Simulation summary

amorphous form of InGaZnO₄, Ga atom (bonded to 4 O; 2.99 Å from the defect) at an O vacancy holding one H (charge -1; as H on metal; the missing O was bonded to 1 In and 2 Zn; nearest metals Zn at 1.9 Å, In at 2.2 Å, Zn at 2.4 Å, Ga at 3.0 Å and Zn at 3.5 Å) by HSE06 on r2SCAN geometries (remark: such values missed their lab check; a learned potential made the glass; metals trap two of the electrons, and in HSE06 such forms are almost never as stable as charge +1) -> quadrupole interaction constant C_Q of the ⁷¹Ga nucleus 16.1 MHz